First-principles data

Compound; Case; Theory; Remark; Combined adsorption energy of the two reactant molecules before reaction (negative = exothermic) [eV]; Energy of the separated products relative to the separated reactants [eV]; Energy of the adsorbed product state with respect to the separated reactants [eV]; E_des,total (both gaseous products) [eV]
hydroxylated α-cristobalite SiO₂(101) with 4.9 single silanols per nm²; etch step (*O)3Si(OH) + HF(g) + MeOH(g) → (*O)3SiF + CH3OH(g) + H2O(g) (HF replacing OH, with MeOH as the proton's relay), 1.63 nm² surface cell; RPBE//r2SCAN+rVV10; not checked against measurements; -0.67; -0.43; -0.90; 0.47